Calculated properties

| compound | functional | r(Sn–N) of the reacting bond in the first reactant [Å] | Mayer bond order of the reacting Sn-N bond in the first reactant | Hirshfeld atomic charge on tin in reactant 1 [e] | d(H–O) of the reacting bond in the second reactant [Å] | H–O Mayer bond order in the second reactant (reacting bond) |
|---|---|---|---|---|---|---|
| protolysis of Sn(N(CH3)2)4 by CH3OH in the gas phase, giving Sn(N(CH3)2)3(CH3O) and HN(CH3)2 | ωB97X-D3(BJ) | 2.01 | 0.87 | 0.66 | 0.96 | 0.98 |